Simulation summary

r2SCAN+rVV10 predicts that a single Au adatom on Re(0001) has a closest Re separation at the diffusion saddle point (lowest-barrier hop) of 2.65 Å, a perpendicular height at the transition state for the most favourable hop, referenced to the clean surface's highest atom of 2.26 Å, a Bader charge at the transition state of the lowest-barrier hop of -0.34 e and an adatom local spin magnetic moment, magnitude, by Hirshfeld analysis at the saddle of the minimum-barrier hop of 0.00 Bohr magnetons.